Calculated properties

DFT-PBEsol run on ZrTiO4 (Cmmm), +0.75% uniaxial strain along [010] finished: hole effective mass (harmonic mean over directions) = 2.063 m_0, elastic strain energy = 0.706 meV per atom, uniaxial stress σ (positive in tension) = 3.000 GPa
MACE-MPA-0 (machine-learned potential) run on Ga3P2As (Cm, No. 8), Imm2-type ordering finished: volume per atom = 21.7 Å³/atom
rev-vdW-DF2 run on TiMoS4 (P-6m2, No. 187), lattice parameters set to WMoS4 values (remark: doubtful) finished: electronic DOS in a window of about ±0.2 eV centered on the Fermi energy = 0.153 states/eV per atom
PBE+D3(BJ) run on MoReS2Se2 (Cm, No. 8), (100) in-plane biaxial strain of +3%, no out-of-plane cell relaxation finished: electronic DOS in a window of about ±0.2 eV centered on the Fermi energy = 0.518 states/eV per atom, elastic strain energy = 18.48 meV per atom, half-trace of the in-plane stress tensor (compression negative) = 5.182 GPa
DFT-PBEsol run on ordered W0.75Mo0.25S2, 2D sheet, in-plane uniaxial ε = +1%, ⊥ shortest lattice translation finished: average distance from each atom to its closest neighbor = 2.397 Å, thickness excluding van der Waals radii = 3.123 Å, shortest bond length from Mo to its first coordination sphere = 2.397 Å, distance from molybdenum to the furthest atom in its first coordination sphere = 2.406 Å, in-plane transverse strain = -0.203 %
PBE+D3(BJ) run on SbTaAs2Br2 (P3m1, No. 156), at 4 gigapascals finished: electronic DOS in a window of about ±0.2 eV centered on the Fermi energy = 0.751 states/eV per atom
DFT-PBEsol run on CoFe (Pmm2, No. 25), (001) in-plane biaxial strain of -3%, no out-of-plane cell relaxation finished: net magnetization = 2.07 μB per atom; vs measured: unstrained CoFe (Pm-3m): saturation moment per atom 2.4 μB (nearly complete atomic order)
DFT-r2SCAN run on TaTiCN (P4/mmm, No. 123), [001], [100] shear strain component = +1.8% finished: average distance from each atom to its closest neighbor = 2.179 Å, shortest bond length from C to its first coordination sphere = 2.179 Å, distance from carbon to the furthest atom in its first coordination sphere = 2.188 Å